GFN1-xTB (tight binding) gives ordered Ga0.75Al0.25P0.75As0.25 (No. 8) (uniaxially strained by +1.5% along [010]) a strain energy per atom of 1.464 meV atom⁻¹ and a σ (uniaxial, tension positive) of 1.395 GPa.
PET-MAD-S 1.6 (machine-learned potential) gives W2Mo (Cmme) (+1.2% biaxial strain in the (001) plane) a strain energy per atom of 5.447 meV atom⁻¹ and an average in-plane stress (σxx + σyy)/2 (tensile > 0) of 4.550 GPa.
r2SCAN meta-GGA gives PNbS4 (I-4) (+2% biaxial strain in the (001) plane, other dimensions held) a strain energy per atom of 1.840 meV atom⁻¹ and an average in-plane stress (σxx + σyy)/2 (tensile > 0) of 0.554 GPa.
SevenNet-0 (machine-learned potential) gives BaCaSi4 (C2221) (+2.25% biaxial strain in the (010) plane) a strain energy per atom of 5.184 meV atom⁻¹ and an average in-plane stress (σxx + σyy)/2 (tensile > 0) of 1.534 GPa.
DFT (PBEsol) gives orthorhombic zinc silicon nitride (No. 33) (uniaxially strained by -1% along [010]) a strain energy per atom of 0.983 meV atom⁻¹ and a σ (uniaxial, tension positive) of -2.954 GPa.
MACE-MPA-0+D3(BJ) (machine-learned potential) gives ordered MgGa0.5Al1.5O4 (No. 8) (uniaxially strained by -2.4% along [010]) a strain energy per atom of 2.551 meV atom⁻¹ and a σ (uniaxial, tension positive) of -3.403 GPa.
PET-MAD-S 1.6 (machine-learned potential) predicts that niobium monophosphide (NbP) (No. 109) (under biaxial strain of -3% in the (001) plane, other dimensions fixed) has a strain energy per atom of 39.77 meV atom⁻¹ and an average in-plane stress (σxx + σyy)/2 (tensile > 0) of -14.16 GPa.
DFT (PBEsol) predicts that ordered In0.75Ga0.25P0.25As0.75 (No. 25) (uniaxially strained by +0.75% along [100]) has a strain energy per atom of 0.289 meV atom⁻¹ and a σ (uniaxial, tension positive) of 0.499 GPa.
Tersoff (force field) gives Ge9Si5 (No. 160) (under biaxial strain of -1.6% in the (0001) plane) a strain energy per atom of 6.987 meV atom⁻¹ and an average in-plane stress (σxx + σyy)/2 (tensile > 0) of -3.302 GPa.
MACE-MPA-0 (machine-learned potential) predicts that GeSiO4 (I-4) (-3% uniaxial strain along [100]) has a strain energy per atom of 2.475 meV atom⁻¹ and a σ (uniaxial, tension positive) of -1.577 GPa.
PET-OMat-S (machine-learned potential) gives ordered Ga0.25Al0.75Sb (No. 160) (under biaxial strain of -1.5% in the (0001) plane) a strain energy per atom of 4.746 meV atom⁻¹ and an average in-plane stress (σxx + σyy)/2 (tensile > 0) of -1.720 GPa.
MACE-MPA-0+D3(BJ) (machine-learned potential) gives TiSiC2 (No. 156) (under biaxial strain of +0.75% in the (0001) plane) a strain energy per atom of 1.109 meV atom⁻¹ and an average in-plane stress (σxx + σyy)/2 (tensile > 0) of 2.114 GPa.
PET-OMat-S (machine-learned potential) gives ordered Na0.5Li0.5S (No. 156) (under biaxial strain of +1% in the (0001) plane) a strain energy per atom of 0.910 meV atom⁻¹ and an average in-plane stress (σxx + σyy)/2 (tensile > 0) of 0.703 GPa.
PET-MAD-S 1.6 (machine-learned potential) predicts that ordered Ge0.25Si0.75 (No. 26) (applied [001]–[100] shear of +4.5%) has a strain energy per atom of 5.503 meV atom⁻¹ and a shear stress of 1.961 GPa.
DFT (PBEsol) predicts that vacancy-ordered double perovskite potassium hexachlorotitanate(IV) (uniaxially strained by -0.8% along [110]) has a strain energy per atom of 0.166 meV atom⁻¹ and a σ (uniaxial, tension positive) of -0.182 GPa.
MACE-MPA-0 (machine-learned potential) gives cadmium metastannate (CdSnO3) (No. 12) (under biaxial strain of -2% in the (010) plane) a strain energy per atom of 7.103 meV atom⁻¹ and an average in-plane stress (σxx + σyy)/2 (tensile > 0) of -3.948 GPa.
DFT (PBE) gives Ba2HgZnO4 (P2) (+4.5% biaxial strain in the (100) plane, other dimensions held) (remark: doubtful) a strain energy per atom of 30.46 meV atom⁻¹.
DFT (PBEsol) predicts that SrPbTi2O6 (No. 121) (under biaxial strain of +1% in the (001) plane, other dimensions fixed) has a strain energy per atom of 2.708 meV atom⁻¹ and an average in-plane stress (σxx + σyy)/2 (tensile > 0) of 3.992 GPa.
PET-OMat-S (machine-learned potential) gives B20 manganese silicide (No. 198) (under biaxial strain of +1% in the (001) plane) a strain energy per atom of 2.522 meV atom⁻¹ and an average in-plane stress (σxx + σyy)/2 (tensile > 0) of 3.425 GPa.
MACE-MPA-0 (machine-learned potential) predicts that LaLuTa2O8 (C2) (-2.4% biaxial strain in the (100) plane) has a strain energy per atom of 12.57 meV atom⁻¹ and an average in-plane stress (σxx + σyy)/2 (tensile > 0) of -6.827 GPa.
DFT (PBEsol) predicts that SrAuSi3 (No. 107) (under biaxial strain of +2.25% in the (001) plane) (remark: doubtful) has a strain energy per atom of 8.528 meV atom⁻¹.
Stillinger-Weber (force field) gives ordered Cd0.5Zn0.5S0.5Se0.5 (No. 156) (applied [0001]–[11-20] shear of +1.12%) a strain energy per atom of 0.312 meV atom⁻¹ and a shear stress of 0.378 GPa.
MACE-MPA-0 (machine-learned potential) predicts that ordered Sn0.5Ge0.25Si0.25O2 (No. 5) (uniaxially strained by +1.5% along [100]) has a strain energy per atom of 0.321 meV atom⁻¹ and a σ (uniaxial, tension positive) of 0.385 GPa.
r2SCAN meta-GGA predicts that HfZrW2P4 (Pmm2) (-2.25% biaxial strain in the (010) plane) has a strain energy per atom of 17.80 meV atom⁻¹ and an average in-plane stress (σxx + σyy)/2 (tensile > 0) of -7.911 GPa.
PET-OMat-S (machine-learned potential) gives MnCoNi2 (No. 25) (under biaxial strain of -3% in the (001) plane) a strain energy per atom of 13.88 meV atom⁻¹ and an average in-plane stress (σxx + σyy)/2 (tensile > 0) of -7.372 GPa.
DFT (PBEsol) predicts that half-Heusler ZrPdSn (under biaxial strain of +0.75% in the (111) plane) has a strain energy per atom of 1.706 meV atom⁻¹ and an average in-plane stress (σxx + σyy)/2 (tensile > 0) of 1.789 GPa.
r2SCAN meta-GGA gives La2Y2Lu2O9 (No. 156) (uniaxially strained by -1.2% along [0001]) a strain energy per atom of 0.715 meV atom⁻¹ and a σ (uniaxial, tension positive) of -1.357 GPa.
PET-OMat-S (machine-learned potential) gives Ca3Ga8 (Immm) (-1% biaxial strain in the (001) plane) a strain energy per atom of 1.274 meV atom⁻¹ and an average in-plane stress (σxx + σyy)/2 (tensile > 0) of -0.902 GPa.
DFT (PBE) gives In2GaSb3 (No. 119) (under biaxial strain of +1% in the (001) plane) a strain energy per atom of 1.157 meV atom⁻¹ and an average in-plane stress (σxx + σyy)/2 (tensile > 0) of 0.545 GPa.
PET-OMat-S (machine-learned potential) predicts that Cd2ZnS3 (No. 119) (under biaxial strain of +3% in the (001) plane, other dimensions fixed) has a strain energy per atom of 15.37 meV atom⁻¹ and an average in-plane stress (σxx + σyy)/2 (tensile > 0) of 3.195 GPa.
r2SCAN meta-GGA predicts that 4H-SiC (P63mc) (-1.6% biaxial strain in the (0001) plane) has a strain energy per atom of 10.84 meV atom⁻¹ and an average in-plane stress (σxx + σyy)/2 (tensile > 0) of -10.75 GPa.
rigid-ion Morse (force field) predicts that Ca2CuFeO4 (No. 123) (under biaxial strain of +3.6% in the (001) plane) (remark: doubtful: it relaxed to a cell whose proportions differ from the given one's by over 8%) has a strain energy per atom of 41.97 meV atom⁻¹ and an average in-plane stress (σxx + σyy)/2 (tensile > 0) of 15.25 GPa.